DFT results

HgHfCl<sub>6</sub> (No. 148), +1.5% uniaxial strain along [0001]
functional: r²SCAN
calculated min. direct gap: 2.538 eV

Ag<sub>2</sub>GaAlSe<sub>4</sub> (No. 82)
functional: r²SCAN
calculated min. direct gap: 1.300 eV

CdSnZn<sub>2</sub>Te<sub>4</sub> (No. 82), +0.75% uniaxial strain along [001]
functional: GW (G0W0@HSE06)
calculated min. direct gap: 2.015 eV

InAl<sub>2</sub>As<sub>2</sub>Sb (No. 6)
functional: mBJ
calculated min. direct gap: 0.834 eV

Mg<sub>5</sub>CdO<sub>6</sub> (No. 123)
functional: TASK
calculated min. direct gap: 4.713 eV

YCuS<sub>2</sub> (No. 156)
functional: M11
calculated min. direct gap: 8.052 eV

LaInSe<sub>3</sub> (No. 11), on the lattice of YInSe3
functional: HSE
calculated min. direct gap: 2.464 eV

Sn<sub>2</sub>CP<sub>4</sub> (No. 41)
functional: HISS
calculated min. direct gap: 1.311 eV

NaAlTe<sub>2</sub> (No. 122)
functional: revM06
remark: doubtful: it relaxed to a cell whose proportions differ from the given one's by over 8%
calculated min. direct gap: 4.432 eV

NaAg3SiSe4 (P-43m), on the lattice of NaAg3TiSe4
functional: WC
calculated min. direct gap: 0.446 eV

InAl<sub>5</sub>Sb<sub>6</sub> (No. 146)
functional: r2SCAN0
calculated min. direct gap: 2.248 eV

Pb<sub>2</sub>HgSn<sub>3</sub>Se<sub>6</sub> (No. 12), -3% uniaxial strain along [010]
functional: revTPSS
remark: doubtful: the gap is so narrow that the bands may be crossed or inverted
calculated min. direct gap: 0.372 eV

RbAuF<sub>6</sub> (No. 166)
functional: TPSS
calculated min. direct gap: 2.572 eV

Mg<sub>3</sub>ZnS<sub>3</sub>Te (No. 6)
functional: HSE
calculated min. direct gap: 2.901 eV
harmonic mean of the directional hole effective masses: 0.406 m₀

Pb<sub>3</sub>SnO<sub>6</sub> (No. 148), -1% uniaxial strain along [11-20]
functional: GGA-PBEsol
calculated min. direct gap: 1.406 eV

AgHg<sub>2</sub>GaS<sub>4</sub> (No. 121)
functional: GGA-PBEsol
remark: doubtful: the gap is so narrow that the bands may be crossed or inverted
calculated min. direct gap: 0.113 eV

SnO (No. 31), +2% biaxial strain in the (001) plane
functional: DD-r2SCANH
calculated min. direct gap: 3.478 eV
lab value: unstrained SnO (P4/nmm): smallest direct gap = 2.5 eV

Ba<sub>2</sub>CaSe<sub>3</sub> (No. 164), on the lattice of Ba2CaTe3
functional: r2SCAN0
calculated min. direct gap: 4.031 eV

Ge<sub>3</sub>Si<sub>5</sub> (No. 160), -1.6% uniaxial strain along [0001]
functional: HSE12s
calculated min. direct gap: 1.364 eV
E<sub>strain</sub>: 3.155 meV atom⁻¹
uniaxial tensile stress (negative in compression): -3.010 GPa

GeSi<sub>3</sub> (No. 115), at 3 GPa
functional: HSE03
calculated min. direct gap: 1.024 eV

Ti<sub>2</sub>Ge<sub>5</sub>C<sub>7</sub> (No. 160)
functional: r2SCAN0
calculated min. direct gap: 3.065 eV

SrCa<sub>2</sub>P<sub>2</sub> (No. 164)
functional: GLLB-SC
calculated min. direct gap: 3.765 eV

AsS<sub>2</sub> (No. 12)
functional: TASK
calculated min. direct gap: 1.632 eV

CaSrSeTe (No. 160)
functional: GGA-PBEsol
calculated min. direct gap: 2.294 eV

Zr<sub>2</sub>CN<sub>4</sub> (No. 164)
functional: DD-RSH-CAM
calculated min. direct gap: 3.737 eV

Ga<sub>2</sub>AlBN<sub>4</sub> (No. 111), +1.5% biaxial strain in the (001) plane, other dimensions held
functional: MS2
calculated min. direct gap: 2.683 eV

GaAlN<sub>2</sub> (No. 123)
functional: SCAN0
calculated min. direct gap: 4.735 eV

CaMg2Sb2 (P-3m1), at 2 GPa
functional: GW (G0W0@PBE)
calculated min. direct gap: 2.051 eV

ZnSb<sub>2</sub>Se (No. 160)
functional: LDA
remark: doubtful: the gap is so narrow that the bands may be crossed or inverted
calculated min. direct gap: 0.160 eV

γ-InSe (R3m), +1.12% shear strain between [1-100] and [11-20]
functional: HSE06+D3
calculated min. direct gap: 1.220 eV
E<sub>strain</sub>: 0.297 meV atom⁻¹
shear stress: 0.274 GPa
lab value: unstrained InSe (rhombohedral, R3m): smallest direct gap = 1.35 eV

IO<sub>2</sub>F (No. 9)
functional: rVV10
calculated min. direct gap: 2.583 eV

ScGa<sub>2</sub>AlN<sub>4</sub> (No. 115), -3% biaxial strain in the (110) plane, other dimensions held
functional: GGA-PBEsol
calculated min. direct gap: 2.772 eV